Formula, Space group, Method, Cell volume per atom [A^3/atom]
InNHCl, P-3m1, HSE06+D3, 14.5